crystal & symmetry & case & theory & remark & result \\
\hline
Cu2MgSiSe3S & Cm & F on S's site & r²SCAN with HSE06 band edges & - & E(1−/1+) - E$_{VBM}$ 1.31 eV; E$_{CBM}$ - E(1−/1+) 0.91 eV \\
stannite CuZn2GaSe4 & I-42m & Se vacancy & DD-RSH-CAM & further charges may be stable & E(0/2+) - E$_{VBM}$ 1.00 eV; E$_{CBM}$ - E(0/2+) 1.43 eV; E(2−/0) - E$_{VBM}$ 2.40 eV; E$_{CBM}$ - E(2−/0) 0.03 eV \\